rhombohedral Pb2LuNbO6 [R3] by r²SCAN → EST (hole) 0.47 eV, depth of the hole polaron level 1.36 eV